First-principles data

Al2 Ga6 N5 P3 in Pm, neutral Ga vacancy defect (Vac_Ga) (site 4 of 6), 32-atom cell, from the pure elements
functional: MS1
remark: doubtful: it includes the strain energy of another functional's geometry
formation energy E_f: 2.92 eV

Pb7 Se1 Te6 in I4/mmm, neutral Pb on the Te site (Pb_Te) (site 2 of 3), 28-atom cell, from the pure elements
functional: r2SCAN+rVV10
remark: doubtful
formation energy E_f: 1.84 eV

F6 Pb1 Re1 in R-3, neutral interstitial F (F_i), 32-atom cell, from the pure elements
functional: DFT (PBEsol)
formation energy E_f: -2.35 eV

Cs1 Cu1 F3 in I4/mcm, neutral F vacancy defect (Vac_F) (6-fold site), 30-atom cell, from the pure elements
functional: DFT (PBEsol)
formation energy E_f: 2.98 eV

ScIn6GaN8 in Pm, neutral In interstitial, 32-atom cell, from the pure elements
functional: r2SCAN meta-GGA
remark: doubtful: it includes the strain energy of another functional's geometry
formation energy E_f: 6.65 eV

Ge1 K1 La1 Se4 in P2_1, neutral interstitial K (K_i), 28-atom cell, from the pure elements
functional: AM05
remark: doubtful: it includes the strain energy of another functional's geometry
formation energy E_f: -0.30 eV

S3 Te2 Zn5 in Cm, neutral Te vacancy defect (Vac_Te) (site 2 of 2), 30-atom cell, from the pure elements
functional: r2SCAN+D4+SOC
remark: doubtful: it includes the strain energy of another functional's geometry
formation energy E_f: 2.87 eV

GeSi13 in C2, neutral H interstitial, 56-atom cell, Ge-rich
functional: HSE06 hybrid DFT
remark: doubtful: it includes the strain energy of another functional's geometry
formation energy E_f: 1.84 eV